Simulation summary

formula	symmetry	system	method	remark	result
elementary step SiH₃CH₃* + * → CH₃* + SiH₃* on Si-terminated NbSi₂(10-12)	-	-	r²SCAN+rVV10//rev-vdW-DF2	not checked against measurements	surface reaction energy ΔE, each adsorbate in its own cell -0.50 eV
V₃B₄	Immm, no. 71	-	PBEsol	not checked against measurements	square of the intraband plasma energy along the a axis 28.1 eV²; ħ²ω_p² (Drude, E ∥ b) 23.1 eV²; cc component of the squared intraband plasma frequency, (ħω_p,cc)² 24.4 eV²
perovskite-structured SrTiO₃	-	(110) film coherently strained to SrMoO₃, space group P1, pseudocubic axes a ≤ b, single domain, 0 K, constant strain	PBEsol	the same calculation in r2SCAN+rVV10 missed its lab check; the cell is polar, so this may be a frozen ferroelectric's response; omits the quantum motion that keeps real SrTiO3 non-polar	static relative permittivity εr (lowest principal value) 81.2; median eigenvalue of the static permittivity tensor εs 121; maximum principal static relative permittivity 155
amorphous oxide with a metal composition of In:Ga:Zn = 1:2:1	-	mean spectrum of 8 random O atoms, defect-free, melt-quenched sample 2, broadened by 1 eV, energy scale aligned to the experimental peak of ZnO	LAK with a full core hole on r²SCAN geometries	not checked against measurements; a learned potential made the glass	O K-edge XAS peak cross-section (1st of 2 peaks) 0.88 Mb; O K-edge XANES peak height (absolute cross section, 2nd of 2 peaks) 0.80 Mb
O_i near the a-HfO₂/a-InGaZnO₄ interface	-	1.8 Å into the amorphous HfO2 from interface 1, bonded to 3 Hf at charge +2, bonded to 1 Ga + 2 Hf + 1 In at charge -2	HSE06	one site in one model; the defect moves or rebonds away from this site; not converged with the cell's size; this method missed its lab check	E(+2/0) − EV, with EV of amorphous InGaZnO₄ 1.59 eV; trap depth below the conduction band of amorphous InGaZnO₄, +2/0 transition 1.03 eV; E(+2/0) − EV, with EV of amorphous HfO₂ 1.28 eV; trap depth below the conduction band of amorphous HfO₂, +2/0 transition 4.27 eV
amorphous oxide of In and Ga in the atomic ratio 3:1	-	defect-free, melt-quenched sample 2	r²SCAN ΔSCF	such values missed their lab check; a learned potential made the glass	shift of the mean ΔBE (O 1s − In 3d) from its value in crystalline In₂O₃ -0.01 eV; average O 1s − Ga 2p core-level binding energy difference minus that of crystalline β-Ga₂O₃ -0.47 eV
gas-phase dissociation InMe2(NH2) → InMe(NH2) + CH3	-	-	PBE0-D3(BJ)//ωB97X-D3(BJ)	not checked against measurements	bond strength (BDE, 0 K) 2.63 eV
4H-SiC	-	substitutional yttrium on the carbon site (Y(C)), 4H structure, Y displaced from the quasi-cubic C site on relaxation, defect charge +2, 1 unpaired spin, no electron-phonon scattering, orientational average	r²SCAN + T-matrix and Boltzmann transport	this method missed its lab check on dopants that give free carriers; the defect's scattering is probably a little low; leaves out scattering by the defect's spin or reorientation	defect concentration for a 10% reduction in lattice thermal conductivity at room temperature 1.3e+18 cm^-3; defect concentration for a 50% reduction in lattice thermal conductivity at room temperature 2e+19 cm^-3
α-cristobalite SiO₂(101) with 4.9 single Si-OH groups per nm²	-	reaction O-MoOCl3* + H2O → O-MoCl3(OH)2* (addition across a double bond; following O-H* + MoOCl4 → O-MoOCl3* + HCl; the grafted Mo is bonded to one O of the surface), lateral cell area of 1.63 nm²	HSE06-D3(BJ)//r²SCAN+rVV10	not checked against measurements	adsorption energy before reaction (negative if bound) -0.85 eV; reaction energy with the separated reactants as the zero of energy, to the product 0.40 eV; reaction energy relative to the separated reactants, product at the best site found 0.26 eV
the reaction NiCl2* + SiI3* → NiCl* + SiClI3* on Si-terminated NiSi2(111)	-	-	r²SCAN+rVV10//rev-vdW-DF2	this method puts whole depositions too far uphill	surface reaction energy ΔE, each adsorbate in its own cell 0.22 eV
Si	Fd-3m, no. 227	positive (interstitial-type) Frank partial with an Cr interstitial, Burgers vector 1/3⟨111⟩, line along ⟨110⟩, fault plane (111), core structure: 5/7 ring, with every atom fourfold, one defect per 15.4 Å of line	r2SCAN	this method missed its lab check	dislocation binding energy of the defect with charge +1, positive if attractive 0.38 eV; dislocation binding energy of the defect with charge 0, positive if attractive 0.92 eV
reactant-complex minimum on the gas-phase potential energy surface for MoCl₅ + SiF(OH)(OSiH₃)₂ → Mo(OSiF(OSiH₃)₂)Cl₄ + HCl	-	doublet; second reactant: a molecular model of a silanol beside a fluoride; surface modeled: silica	PW6B95-D3(BJ)//ωB97X-D3(BJ)	not checked against measurements	298 K enthalpy referenced to the isolated reactants -72.2 kJ/mol